Computed values

## a single Pt adatom on Ag(100)
transition-state theory on PBEsol with r2SCAN+rVV10's prefactor results
remark: the same calculation in r2SCAN+rVV10 missed its lab check on barriers; the prefactor is assumed, and may be tenfold off
site-exchange rate per path with a top-layer atom, 25 °C: 5200 s⁻¹
site-exchange rate per path with a top-layer atom, 100 °C: 290000 s⁻¹
site-exchange rate per path with a top-layer atom, 250 °C: 2.8e+07 s⁻¹
site-exchange rate per path with a top-layer atom, 400 °C: 3.5e+08 s⁻¹

## a single Ni adatom on Cu(110)
transition-state theory on RPBE with r2SCAN+rVV10's prefactor results
remark: the same calculation in r2SCAN+rVV10 missed its lab check on barriers; the prefactor is assumed, and may be tenfold off
site-exchange rate per path with a top-layer atom, 25 °C: 3.1e+07 s⁻¹
site-exchange rate per path with a top-layer atom, 100 °C: 3e+08 s⁻¹
site-exchange rate per path with a top-layer atom, 250 °C: 4.1e+09 s⁻¹
site-exchange rate per path with a top-layer atom, 400 °C: 1.8e+10 s⁻¹

## Nb/Rh(100) (single adatom)
transition-state theory on PBEsol with r2SCAN+rVV10's prefactor results
remark: the same calculation in r2SCAN+rVV10 missed its lab check on barriers; the adatom is metastable, as it's lower once it enters or rearranges the surface; the prefactor is assumed, and may be tenfold off
site-exchange rate per path with a top-layer atom, 25 °C: 1.2e-09 s⁻¹
site-exchange rate per path with a top-layer atom, 100 °C: 2.2e-05 s⁻¹
site-exchange rate per path with a top-layer atom, 250 °C: 1.7 s⁻¹
site-exchange rate per path with a top-layer atom, 400 °C: 840 s⁻¹

## Ta/Pd(100) (single adatom)
transition-state theory on RPBE with PBEsol's prefactor results
remark: the same calculation in r2SCAN+rVV10 missed its lab check on barriers; the adatom is metastable, as it's lower once it enters or rearranges the surface; the program warned about an electronic state; the slab's magnetism may be an artefact; the prefactor is assumed, and may be tenfold off; only a scale, as the barrier is under 3 kT
site-exchange rate per path with a top-layer atom, 250 °C: 2.8e+11 s⁻¹
site-exchange rate per path with a top-layer atom, 400 °C: 4.9e+11 s⁻¹

## single Co adatom on Al(111) with Pd in a quarter of its top layer
transition-state theory on r2SCAN+rVV10 results
remark: not checked against measurements; the search for paths was incomplete; the adatom is metastable, as it's lower once it enters or rearranges the surface; functionals disagree on its spin; the added element's arrangement is assumed
site-exchange rate per path with a top-layer atom, 25 °C: 6.7e+08 s⁻¹
site-exchange rate per path with a top-layer atom, 100 °C: 4.2e+09 s⁻¹
site-exchange rate per path with a top-layer atom, 250 °C: 3.4e+10 s⁻¹
site-exchange rate per path with a top-layer atom, 400 °C: 1.1e+11 s⁻¹

## Al/Pt(100) (single adatom)
transition-state theory on r2SCAN+rVV10 results
remark: this method missed its lab check on barriers; the prefactor is assumed, and may be tenfold off
site-exchange rate per path with a top-layer atom, 25 °C: 3000 s⁻¹
site-exchange rate per path with a top-layer atom, 100 °C: 240000 s⁻¹
site-exchange rate per path with a top-layer atom, 250 °C: 3.5e+07 s⁻¹
site-exchange rate per path with a top-layer atom, 400 °C: 5.5e+08 s⁻¹